DFT results

Mg3TaIr4 (space group #123), neutral Mg vacancy defect (site 1 of 3), 32 atoms/cell by r2SCAN => DOS near E_F (about ±0.4 eV) 0.322 states/eV per atom
Mn3Co3Si2 (space group #160) by PET-OMat-S (machine-learned potential) => VRH shear modulus G 102.5 GPa, E_Hill 263.9 GPa, c11 373.9 GPa, c12 137.3 GPa, c13 109.3 GPa, c33 403.7 GPa
BaCaZnTe3 (space group #63), neutral Ba vacancy defect, 36-atom host supercell, chemical potentials taken from the elemental phases by LDA (remark: doubtful: it includes the strain energy of another functional's geometry) => ΔE_f 6.12 eV
Ba3Ga2Ge2 (space group Immm), Zn substituting for Ga, 1 in 10 by HSE06 (remark: doubtful: it includes the strain energy of another functional's geometry) => energy of substitution 0.43 eV
MgCd3Se4 (space group #215) by r2SCAN => electron band mass 0.14 m_0
Ra2CaWO6 (space group #225) by PET-MAD-S 1.6 (machine-learned potential) => bulk modulus B 90 GPa
K2IrCl2Br4 (space group C2/m), (001) surface, 5.8 Å film by HSE06 (remark: doubtful) => CBM depth below vacuum 5.65 eV
Mo4S5Se2Te, Sb incorporated on the Se sublattice (site 2 of 2) in a sheet, 1-in-8 replacement by MACE-MPA-0 (machine-learned potential) => energy of substitution 1.57 eV
Rb2Se5 (space group #12), (010)-oriented surface, 17.0 Å thin film by HSE12 => computed E_g^dir 1.853 eV
Ag2In4AsPTe4 (space group #21) by BEEF-vdW => volume per atom 33.4 Å³ per atom
Ru5Si3 (space group #193), neutral Si vacancy defect, supercell of 32 atoms, under silicon-rich conditions by PBEsol => ΔE_f 3.06 eV
BSF (space group #38), neutral S interstitial, 24 atoms/cell by HSE06+D3(BJ) => computed largest energy gap near the Fermi level 3.071 eV, computed E_LUMO − E_HOMO 3.071 eV
Nb2WMo4 (space group Fmm2), (100) surface, 4.7 Å film by HISS (remark: doubtful: it includes the strain energy of another functional's geometry) => E_surf 3.57 J/m²
Fe3Al (space group Fm-3m), Be substituting for Fe (next to 4 Al and 4 Fe), 1 in 24 by LDA => DOS near E_F (about ±0.4 eV) 1.112 states/eV per atom, near-E_F spin polarization -5.33 %, net spin magnetization integrated over the cell 40.34 μB, largest on-site spin moment 2.199 μB
Cd4STe3 (space group #215) by HSE06 => volume per atom 32.7 Å³ per atom
TiVO4 (space group #20) by HSEsol => magnetic moment per atom 0.17 μB/atom